Simulation summary

The recoil ejection of SiF from the surface of H-passivated Si(111) (one H per top-layer Si) after substitution of F for H at 0.9 nm⁻² (SiF group with 3 Si–Si bonds to the solid and its Si at 1.63 Å below the outermost atom, launched as a whole along the outward normal, 1.15 nm² surface cell, T = 0 K) was studied in r2SCAN (remark: Bader's method divides the host's own bonds unreliably), where its pre-recoil Bader charge Q_B of the Si that receives the kick equals 0.65 e and its average net atomic charge (Bader) per Si atom bonded to it before the recoil is applied equals 0.02 e.